Computed values

CdHg2STe2 (No. 8), Mg(Cd), substitution level 1/6 by r²SCAN => unit-cell parameter a 7.725 Å, b-axis length 13.44 Å, c-axis lattice parameter 7.334 Å, average distance from the dopant site to its 4 nearest neighbors 2.644 Å, change in average atomic volume -0.418 %
PdSi3P2 (P1), Ge substituting for Si (site 6 of 6), 1 in 18 by r²SCAN => unit-cell parameter a 4.851 Å, b-axis length 5.549 Å, c-axis lattice parameter 8.112 Å, average distance from the dopant site to its 4 nearest neighbors 2.362 Å, change in average atomic volume 0.462 %
FrAuCl3 (I4/mmm), Zn substituting for Au (4-fold site), 1 in 8 by r²SCAN => unit-cell parameter a 7.528 Å, c-axis lattice parameter 10.91 Å, average distance from the dopant site to its 4 nearest neighbors 2.339 Å, change in average atomic volume -2.443 %
ZrTi3Nb3, slab model of the (001) surface, with a thickness of about 15 Å, orientation given in the ordered crystal's own axes by GGA-PBEsol => unit-cell parameter a 4.714 Å, b-axis length 7.204 Å, mean NN distance 2.718 Å, vertical distance between the top and bottom atoms 13.77 Å